Computed values

We ran HSE06 on r²SCAN+rVV10 geometries on polar Pca2₁ HfO$_{2}$ containing Y on 6.25% of cation sites together with compensating O-site vacancies on 1.56% of O sites ((111) film at +2% biaxial strain, one quasi-random Hf30Y2O63 cell, uniform polarization reversal through the tetragonal structure) (remark: the tetragonal structure is distorted) and found that its theoretical VBM–CBM gap (at the transition state) is 5.37 eV.
When B at the Si position paired with a Si antisite on the N site (BSi–SiN) in beta-trisilicon tetranitride (space group P6$_{3}$/m, hexagonal) (charge +1, spin 1/2, on the N site with 3 Si at a mean 1.73 Å, about C1 symmetry, nucleus: Si with 4 N at 1.71 to 1.86 Å, 2.83 Å from the atom with the most spin) is calculated with HSE06 (remark: the isotropic part lacks core polarization), the ²⁹Si Fermi contact term is -15.8 MHz and the anisotropic ²⁹Si hyperfine constant b (A∥ = a + 2b) is -1.27 MHz.
When the etch step (*Ge)GeCl3 + *Si-Cl → *Ge-*Si + GeCl4(g), where the two that stay were already bonded before the step (GeCl4 leaving, with a neighbour's Cl; once the site has reacted with 2 HCl) on (2×1)-reconstructed Si$_{0.5}$Ge$_{0.5}$(100) surface with each dimer atom terminated by one chlorine atom (at the Ge that starts bonded to Cl at 2.15, Cl at 2.15, Cl at 2.16 and Ge at 2.49 Å, whose 2.49 Å bond breaks, 1.22 nm² cell) is calculated with HSE06-D3(BJ)//r²SCAN+rVV10 (remark: includes the strain of a crowded layer; its k-points omit Γ, so the gap may be too wide; may include the relief of strain in an etched pit; one random arrangement of the alloy), the theoretical electronic band gap of the thin slab model at the end of the step, including surface states, with any evolved gas removed is 1.28 eV, the highest occupied energy level of the slab relative to vacuum after the reaction step and removal of any gaseous product is -6.16 eV and the E$_{LUMO}$ − E$_{vac}$ of the slab (after the step, any gaseous product desorbed) is -4.89 eV.
We ran RPBE on r²SCAN geometries on Re at the Si position (ReSi) in titanium carbosilicide (space group P6$_{3}$/mmc, hexagonal) (remark: not checked against measurements) and found that its solution energy of Re relative to bulk Re and bulk Si is 1.60 eV.
When the recoil ejection of HfF from the surface of rearranged form of amorphous HfO2 with F, then modified (added HF: 1.7 per nm²) (kick along the outward normal to the group HfF as a whole, which has 4 Hf-F and 1 Hf-O bonds to the surface and whose Hf lies 1.84 Å below the highest atom, 1.19 nm² cell at 0 K) is calculated with PBEsol on r²SCAN geometries (remark: not checked against measurements; a learned potential made the glass), the energy required to fully detach neutral HfF without re-optimisation of either fragment is 19.67 eV.
We ran HSE06 on r²SCAN geometries on an In atom (bonded to 5 O and 1 H; to 6 O without the defect; 2.36 Å from the defect) at an O vacancy holding one H (charge -1; as H on metal; the missing O was bonded to 2 In and 1 Ga; nearest metals Ga at 1.6 Å, In at 2.4 Å, In at 2.5 Å, Ga at 3.2 Å and Ga at 3.4 Å) in a-In-Ga-O (cation ratio In:Ga = 1:2) (remark: such values missed their lab check, which had only other elements; a learned potential made the glass; metals trap two of the electrons, and in HSE06 such forms are almost never as stable as charge +1; includes a lasting rearrangement of the glass) and found that its ¹¹⁵In NMR quadrupolar coupling parameter C_Q is 405 MHz.
When a Ga vacancy near the interface of pseudomorphic Al0.25Ga0.75N on GaN(0001) (1.6 Å into the GaN from interface 2, the N face, (000-1), of GaN against Al0.25Ga0.75N, at a site bonded to 4 N) is calculated with HISS (remark: one site in one model; a metastable level in HSE06; the defect moves or rebonds away from this site; a broken-symmetry spin state; the same calculation in HSE06 missed its lab check), the defect transition level (+2/+1) above E$_{V}$ of GaN is 0.25 eV.
We ran PBE0-D3(BJ)/SMD//B3LYP-D4 on the silicon nitride wet-etch step in which water, aided by NH$_{3}$, cleaves the Si-N bond of the model cluster Si(NH$_{2}$)F$_{2}$-N(SiH$_{3}$)$_{2}$ in aqueous solution (3 further explicit waters, etchant at 1 mol/L, associative path) (remark: this method missed its lab check; in ωB97M-V/SMD it lies below a neighboring minimum, so is no barrier from that side) and found that its free energy of the second transition state (2 hydrogen transfers) with respect to the isolated reactants at 25 °C is 18.9 kJ/mol and its Gibbs energy of the hydrogen-transfer transition state TS5 referenced to infinitely separated reactants at 25 °C is -19.1 kJ/mol.
We ran HSE06 on r²SCAN geometries on an ordered alloy with Al on 1 of 8 In sites in InP (space group F-43m) (neutral In7AlP8 cell of symmetry F-43m, in shear on (111) along [11-2], other stresses relaxed) (remark: on a coarse k-mesh that may miss the band edges) and found that its E$_{LUMO}$ − E$_{HOMO}$ at the r²SCAN σ$_{max}$ (0 in case of carrier doping by the impurity) is 0.20 eV.
We ran r²SCAN+rVV10 on In_3/TaC(100) (clean surface) (lowest form found, unreacted with the surface) (remark: this method missed its lab check) and found that its E$_{b}$ = [n E$_{adatom}$/slab − E$_{cluster}$/slab − (n − 1) E$_{slab}$]/n is 0.29 eV, its adatom detachment energy (one atom, final state an isolated adatom) is 0.34 eV and its per-atom atomization energy of the supported cluster, to free atoms and the bare surface is 2.76 eV.
We ran r2SCAN on an O atom (bonded to 2 In and 2 Zn at 1.89 to 2.15 Å) in a-In–Ga–Zn–O with cation ratio In:Ga:Zn = 2:1:2 (defect-free, quenched sample 6) (remark: such values missed their lab check; a learned potential made the glass) and found that its ¹⁷O quadrupolar coupling constant C_Q is 2.31 MHz and its asymmetry parameter η of the electric field gradient tensor is 0.55.
When the ligand transfer F* + CCl4 → Cl* + CFCl3, which hands Cl to a top Zr atom (originally bonded to 5 F and 3 O) on fluorinated m-ZrO$_{2}$(-111), F areal density 18.0 × 10¹⁴ cm⁻² (1.33 nm² cell) is calculated with r²SCAN+rVV10 (remark: the saddle may be that of another motion; the starting site has a lower form; the surface is metastable, as it has a lower form), the zero-point correction to the activation barrier from the adsorbed state is 0.01 eV and the zero-point contribution to the energy of the transition state above the separated reactants is 0.03 eV.
We ran HSE06 ΔSCF on r²SCAN geometries on a Zn atom (neighbours O at 1.92, 1.92 and 1.93 Å; H at 1.70 Å; nearest metal In at 2.97 Å; 1.7 Å from the defect) at interstitial H (charge -1; as H on metal; nearest metals Zn at 1.7 Å, In at 1.9 Å, In at 2.3 Å, In at 3.1 Å and In at 3.4 Å) in a-In-Zn-O (cation ratio In:Zn = 5:1) (remark: not checked against measurements; a learned potential made the glass; usually not the lowest form at this charge; without the cell's charged background, about 0.2 eV higher per unit of positive charge) and found that its ΔBE(Zn 2p) relative to the Zn mean in the defect-free film is -0.28 eV.
We ran r²SCAN on r²SCAN+rVV10 geometries on a Si atom (in H2IO3Si; bonded to H, O and I, and to O of the surface) of the adsorbed product of the step O-SiH2I* + O3 → O-SiHI(OOOH)* (earlier: SiH2I2 binds at O-H and loses I as HI) on α-cristobalite SiO$_{2}$(101) surface with 4.9 single silanol groups per nm² (coverage 0.61 per nm²) (remark: the product may have lower forms) and found that its Bader charge on Si in the ground state is 2.83 e, its final-state partial charge on Si from Bader analysis, including the charge of the core hole is 2.24 e and its Bader electrons gained by the adsorbate upon core-hole creation (overestimates the charge transfer) is 0.22.
We ran r²SCAN with HSE06 band edges on Mn on Zn's site in MgZnO2 (space group Pmc21) (an ordered alloy) (remark: this method missed its lab check) and found that its highest stable defect charge state is 2 e and its lowest stable charge state is 0.00 e.
We ran r2SCAN on an In atom (bonded to 6 O; 3.37 Å from the defect) at interstitial H (charge +1; as a hydroxyl; nearest metals Ga at 2.5 Å, In at 2.7 Å, Ga at 2.9 Å, In at 3.1 Å and Zn at 3.1 Å) in a-InGaZnO$_{4}$ (cooling rate 3 K/ps) (remark: not checked against measurements; a learned potential made the glass; without the cell's charged background, about 0.2 eV higher per unit of positive charge; with the core hole its sign may differ) and found that its initial-state chemical shift of the In 1s binding energy from its mean in the defect-free film is -0.25 eV and its ΔE$_{B}$(In 1s, initial state) with respect to the same site in the defect-free cell is 0.02 eV.
We ran HSE06 on r²SCAN geometries on the F-43m SiGe host with lead incorporated at 1.56% of the silicon lattice positions (3.7×10²⁰ cm⁻³) (ordered alloy, periodic array of neutral dopants, at the undoped r2SCAN lattice, no spin-orbit coupling) (remark: not checked against measurements) and found that its shift of the valence band maximum on doping, referenced to the host atomic cores is 0.037 eV, its valence-band-edge spectral weight after doping is 96 %, its Pb contribution to the valence band maximum is 2.5 %, its shift of the conduction band minimum on doping, referenced to the host atomic cores is -0.002 eV, its spectral weight P$_{Km}$(k) of the conduction band edge state is 98 % and its Pb character of the CBM is 1.0 %.
When the aqueous cleavage of the Si-O bond of Si(OH)2F-OH by H2F3⁻ (3 further explicit waters, etchant at 1 mol/L, associative path) is calculated with LC-ωPBE-D3(BJ)/SMD//B3LYP-D4 (remark: this method missed its lab check), the Gibbs free energy of association of the separated reactants into the reactant complex at 25 °C is 4.7 kJ/mol, the ΔG‡(TS1) vs. separated reactants (Si–F formation, 25 °C) is 39.1 kJ/mol, the ΔG(INT1, adduct) at 25 °C relative to separated reactants is 6.9 kJ/mol, the free energy of the second transition state (3 hydrogen transfers) with respect to the isolated reactants at 25 °C is 22.5 kJ/mol, the ΔG of the second intermediate vs. separated reactants (adduct, 25 °C) is 15.9 kJ/mol and the ΔG(TS3, Si–O cleavage) vs. separated reactants at 25 °C is 28.0 kJ/mol.
We ran rev-vdW-DF2 on NH$_{3}$* + O* → NH$_{2}$* + OH* on Si/Ti-terminated C54-type TiSi$_{2}$(131) (a < b < c setting) and found that its N–H distance in the transition state, breaking bond is 1.76 Å, its length of the forming H-O bond in the transition state is 1.04 Å, its absolute value of the transition-state imaginary frequency, frozen slab is 70 cm⁻¹, its net Bader charge of the adsorbate at the transition state is -1.37 e and its ZPE correction to the forward barrier is -0.09 eV.
We ran r²SCAN-D4/SMD//B3LYP-D4 on the cleavage of the Si–N bond of the silicon nitride cluster model SiF$_{3}$-N(SiH$_{3}$)$_{2}$ by HF in aqueous solution (2 further explicit waters, etchant at 1 mol/L, associative path) (remark: this method missed its lab check) and found that its Gibbs free energy of the third intermediate (adduct) relative to the separated reactants at 25 °C is -27.7 kJ/mol and its Gibbs free energy change from the separated reactants to the product complex at 25 °C is -35.2 kJ/mol.
When the reaction Hf(N(CH3)2)3(NH3)* → Hf(N(CH3)2)3* + NH3* on Hf/N-terminated HfN(100) is calculated with RPBE//rev-vdW-DF2 (remark: this method puts whole depositions too far uphill), the Δ$_{r}$E for separately adsorbed species is -1.00 eV.
When the reaction O-H* + WF6 → O-WF5* + HF (first ligand exchange) on bixbyite-structure Y$_{2}$O$_{3}$(111) surface hydroxylated with 3.1 bridge-bonded OH per nm² (1.94 nm² cell) is calculated with HSE06-D3(BJ)//r²SCAN+rVV10 (remark: r2SCAN+rVV10 missed its lab check on barriers; a higher saddle may lie on the way; other bonds change too), the E$_{TS}$ − E(separated reactants) is -1.73 eV and the reverse barrier from the adsorbed products is 1.68 eV.
We ran TASK on an O vacancy near the interface of amorphous HfO2 on monolayer WS2 (4.3 Å into the amorphous HfO2 from interface 2, at a site bonded to 4 Hf) (remark: one site in one model; one charge is only metastable; includes a wider rearrangement of the stack; not converged with the cell's size; a lower structure may be missing; the same calculation in HSE06 missed its lab check) and found that its defect level (+2/+1) above the valence band edge of monolayer WS$_{2}$ is 3.44 eV and its defect level (+2/0) above the valence band edge of monolayer WS$_{2}$ is 3.05 eV.
We ran r²SCAN+rVV10//rev-vdW-DF2 on the MoF$_{5}$* → MoF$_{4}$* + F* step on Si-terminated t-MoSi$_{2}$(112) at a N(CH$_{3}$)$_{2}$ precoverage of 3.2 nm⁻² (1.24 nm² cell) (remark: the same calculation in rev-vdW-DF2 missed its lab check on clean surfaces' barriers; an adsorbed state may be short-lived; it may split as it lands; no saddle, as the path falls straight to the products; further bonds break past the saddle) and found that its energy barrier of the proposed pathway from the adsorbed reactant is 0.57 eV.